the gas-phase reaction SiMe3(NMe2) + HF → SiMe3F + HNMe2 was studied in transition-state theory on ωB97M(2)//PBE0-D3(BJ) (remark: not checked against measurements; the barrier from the reactants' complex may be much higher), where its log10 of the pseudo-first-order rate constant in s⁻¹ at 100 Pa of co-reactant and 200 °C equals 0.4, its log10 of the pseudo-first-order rate constant in s⁻¹ at 100 Pa of co-reactant and 300 °C equals 0.6 and its log10 of the pseudo-first-order rate constant in s⁻¹ at 100 Pa of co-reactant and 400 °C equals 0.8.